formula, symmetry, system, expt., functional, result
tetragonal Ag3CuF6, "I4/m, no. 87", -, -, HSE06, maximum on-site magnetic moment 1.24 Bohr magnetons; saturation magnetisation μ_0M_s 0.00 T; FM stabilisation energy against the most favourable competing order -10 meV per magnetic atom
double perovskite strontium aluminum tantalate, -, -, -, r2SCAN, mass per unit volume 6.74 g/cm^3; E_compound − E_competing phases -55 meV per atom; cohesive energy 6.59 eV atom⁻¹
orthorhombic CaSnO2(OH)2, "Fdd2, no. 43", -, -, r²SCAN+rVV10, bulk modulus B 129 GPa
monoclinic La4N2Se3, "C2/c, no. 15", -, -, PBE, mass per unit volume 5.90 g/cm^3; E_compound − E_competing phases -66 meV per atom; cohesive energy 5.78 eV atom⁻¹
monoclinic Li2Ag4O3, "C2/m, no. 12", -, -, "PBEsol, fully quasi-harmonic", fully quasi-harmonic average linear thermal expansivity at 300 K using the PBEsol functional 19.0 ppm/K
cubic Zr5Ir6Ge6, "Im-3m, no. 229", -, -, PBE, mass per unit volume 11.65 g/cm^3; E_compound − E_competing phases 120 meV per atom; cohesive energy 6.44 eV atom⁻¹; density of states at the Fermi level 0.49 per eV per atom
tetragonal NiPdSi, "P4/nmm, no. 129", non-spin-polarized, -, r2SCAN, mass per unit volume 8.51 g/cm^3; cohesive energy 5.12 eV atom⁻¹; density of states at the Fermi level 0.13 per eV per atom
Li14MgO8, F-43m, -, -, r2SCAN, cell volume per atom 9 A^3/atom
Sc3BePb, Pm-3m, -, -, r2SCAN, G 42.8 GPa; modulus of elasticity 104 GPa
NaHSe, Cc, -, -, r2SCAN, cell volume per atom 25 A^3/atom
tetragonal Li2IBr, "I-42d, no. 122", shells: Br 4p I 5p, -, PBE-1/2 on Br 4p and I 5p, difference between the minimum direct gap and the fundamental gap in PBE-1/2 applied to Br 4p and I 5p 0.00 eV
orthorhombic Zn3H2Cl4, "C222, no. 21", -, -, HSE06, "calculated smallest direct band-gap energy E_g,dir 5.70 eV"
trigonal KY2FeS5, "P3m1, no. 156", -, -, r2SCAN, "E(trial's own order) − E(lowest order found, collinear or not) 0.7 meV per magnetic atom; noncollinear stabilization energy with the crystal structure held fixed 19.4 meV per magnetic atom; angle between the nearest non-collinear spins 120 deg; noncollinear stabilization energy relative to the most stable collinear configuration 0.7 meV per magnetic atom; noncoplanar energy gain ΔE vs. the lowest collinear or coplanar spin arrangement 0.0 meV per magnetic atom; energy of the FM state above the lowest magnetic order (collinear or noncollinear) 327 meV per magnetic atom"
rhombohedral LaAlO3, R-3c, -, "formation enthalpy -1801.6 kJ/mol, or -3.7345 eV/atom (perovskite, 298 K)", r²SCANh, formation enthalpy -3.7 eV atom⁻¹
hexagonal Mg3Pt, "P6_3/mmc, no. 194", -, -, r2SCAN, G 25 GPa; modulus of elasticity 68 GPa
tetragonal Tl2HgTe2, "I-42d, no. 122", -, -, HSE06, "calculated smallest direct band-gap energy E_g,dir 1.15 eV"